At the r2SCAN level, Dy2Mn2O7 (space group Fd-3m) shows a formation energy of -2.97 eV/atom.

According to HSE06+D3, CuI (space group Cmcm) has a formation energy of -0.21 eV/atom. Experimentally, CuI (F-43m) has a formation enthalpy of -68.2 kJ/mol (298 K).

At the r2SCAN level, Sr13Nb4O23 (space group C2) shows a formation energy of -3.10 eV/atom.

At the HSE06 level, Ga2Al4O9 (space group C2/m) shows a formation energy of -2.75 eV/atom.

At the r2SCAN level, YScMg14 (space group Amm2) shows a formation energy of -0.03 eV/atom.

At the r2SCAN level, UB2C (space group R-3m) shows a formation energy of -0.49 eV/atom.

At the r2SCAN level, Pd4In3GaSb4 (space group P-43m) shows a formation energy of -0.39 eV/atom.

At the r2SCAN+rVV10 level, KPtVO4 (space group C2/m) shows a formation energy of -1.91 eV/atom.

According to r2SCAN+D4, V2W2O11 (space group R-3m) has a formation energy of -2.37 eV/atom.

According to r2SCAN, (NH4)4KMgZn6In2F21 (space group P1) has a formation energy of -1.85 eV/atom.

At the PBEsol level, Ta20Si13 (space group C2/c) shows a formation energy of -0.63 eV/atom.

At the HSEsol level, Mg8Cd7PbSn16P32 (space group P-4) shows a formation energy of -0.23 eV/atom.